DFT results

r2SCAN+D3(BJ) predicts that NaScZn4N4 (No. 10) (remark: without LO-TO splitting) has a top optical phonon of 610 cm-1.
WC gives TiTa2Co9 (No. 65) a density of states within about 0.4 eV of the Fermi level of 1.190 states/eV per atom.
Measurements on Ta2O5 (phase not stated) find an electron affinity of 3.2 eV. LAK predicts that Ta2O5 (010) (No. 65) (film 6.6 angstroms in thickness) has an electron affinity of 3.38 eV.
optB86b-vdW gives LaIrSi3 (No. 107) a density of states within about 0.4 eV of the Fermi level of 0.322 states/eV per atom.
DFT-LDA gives I substituting for Te (next to 4 Cd and 2 Mn) in CdMnTe2 (Cmmm) (1 in 16) (remark: doubtful: it includes the strain energy of another functional's geometry) a substitution energy of -0.80 eV.
DFT (PBEsol) predicts that BaSr2O3 (10-10) (No. 164) (film 6.4 angstroms in thickness) has an ionization energy of 1.51 eV.
DFT (PBEsol) gives Co3Fe2Ni (No. 25) a lattice constant a of 2.466 Å, a lattice constant b of 3.484 Å, a lattice constant c of 7.466 Å, a density of 8.989 g/cm³, a mean distance to the nearest neighbour of 2.460 Å and a shortest distance between two atoms of 2.454 Å.
SevenNet-0 (machine-learned potential) predicts that MgZnO2 (110) (No. 123) (film 4.2 angstroms in thickness) has a surface energy of 0.74 J/m2.
DFT (PBE) predicts that Au4Cu (10-11) (No. 166) (film 7.6 angstroms in thickness) has a mean distance to the nearest neighbour of 2.721 Å, a distance between the film's outermost nuclei of 6.656 Å and a shortest distance between two atoms of 2.608 Å.
PET-OMat-S (machine-learned potential) predicts that YSc2Al2N5 (No. 12) has an energy of formation of -1.50 eV/atom.
HSEsol gives tetragonal rutile VO2 a largest spin moment on one atom of 0.828 μB.
PBE+D3(BJ) gives In2Ga4N3As3 (No. 156) a density of states within about 0.4 eV of the Fermi level of 0.136 states/eV per atom.